DFT results

crystal & symmetry & case & functional & remark & result \\
\hline
Hf2AlB6 & P6/mmm & (10-10) surface, 18.5 Å film & optB88-vdW & - & density of electronic states g(E) within roughly 0.2 eV on either side of the Fermi level 0.244 states/eV per atom \\
In & P63/m & (10-10) surface, 10.1 Å film & PBEsol & - & density of electronic states g(E) within roughly 0.2 eV on either side of the Fermi level 0.353 states/eV per atom \\
intermetallic MnPt$_2$Al$_4$ & R$\bar{3}$m, rhombohedral & (0001) face, film thickness 13.5 Å & PBEsol & - & density of electronic states g(E) within roughly 0.2 eV on either side of the Fermi level 0.594 states/eV per atom; electron spin polarization in an energy window around E$_F$ -74.38 %; largest atomic spin magnetic moment 2.172 Bohr magnetons \\
intermetallic FeCoZn & - & (110) surface slab, ca. 10 Å thick & r2SCAN & - & density of electronic states g(E) within roughly 0.2 eV on either side of the Fermi level 0.424 states/eV per atom; electron spin polarization in an energy window around E$_F$ -34.56 %; largest atomic spin magnetic moment 2.912 Bohr magnetons \\
ordered Sn$_{0.5}$Ge$_{0.25}$Si$_{0.25}$ & Ama2, orthorhombic & - & SG4 & - & density of electronic states g(E) within roughly 0.2 eV on either side of the Fermi level 0.104 states/eV per atom \\
silver copper sulfide Ag$_4$CuS$_2$ & R$\bar{3}$m, rhombohedral & - & LDA & - & density of electronic states g(E) within roughly 0.2 eV on either side of the Fermi level 0.340 states/eV per atom \\
intermetallic Mn$_3$Rh & Pm$\bar{3}$m, cubic & - & WC & - & density of electronic states g(E) within roughly 0.2 eV on either side of the Fermi level 1.448 states/eV per atom; Fermi-surface average of v$_F$ 3.134 10⁵ m/s \\
CaPt$_2$GeSi & P4/nmm, tetragonal & (1 0 0) face, film thickness 10.6 Å & r²SCAN+SOC & - & density of electronic states g(E) within roughly 0.2 eV on either side of the Fermi level 0.366 states/eV per atom \\
intermetallic CaMgAu$_4$In$_2$ & R$\bar{3}$m, rhombohedral & (11$\bar{2}$0) face, film thickness 7.1 Å & HSE06 & - & density of electronic states g(E) within roughly 0.2 eV on either side of the Fermi level 0.341 states/eV per atom \\
intermetallic TiV$_5$ & C2/m, monoclinic & (1 1 0) face, film thickness 7.3 Å & r²SCAN+rVV10 & - & density of electronic states g(E) within roughly 0.2 eV on either side of the Fermi level 1.145 states/eV per atom \\
magnesium rhodium aluminum silicide Mg$_3$RhAl$_3$Si$_2$ & P$\bar{6}$2m, hexagonal & (10$\bar{1}$0) face, film thickness 11.6 Å & PBEsol & - & density of electronic states g(E) within roughly 0.2 eV on either side of the Fermi level 0.338 states/eV per atom \\
intermetallic Pt$_2$PdIn$_4$ & - & (10$\bar{1}$1) surface slab, ≈7-Å-thick layer with the outermost In substituted by Al, indices in the ordered crystal's lattice basis & TM & doubtful & density of electronic states g(E) within roughly 0.2 eV on either side of the Fermi level 0.365 states/eV per atom \\